DFT (PBEsol) predicts that Cs2LiCrBr6 (space group P-3m1) (remark: without LO-TO splitting) has a highest optical phonon frequency at Γ of 336 cm-1.